r²SCAN+rVV10 run on amorphous HfO2 surface with an OH density of 6.7 nm⁻², reaction O-H* + SiMe2(nOct)(NMe2) → O-SiMe2(nOct)* + HNMe2 (SiMe2(nOct)(NMe2) = (dimethylamino)dimethyl(octyl)silane), surface cell area 2.39 nm² (remark: one patch of a glass that a learned potential made) finished: interatomic distance across the newly formed Si–O bond in the relaxed product = 1.67 Å